Simulation summary

Task: estimate the r2SCAN+rVV10 result for Si2BP in I-42d.
Answer: theoretical band gap 0.51 eV

Q: What does r2SCAN meta-GGA give for Hg3BeSe4 in No. 121?
A: The theoretical band gap is 0.29 eV.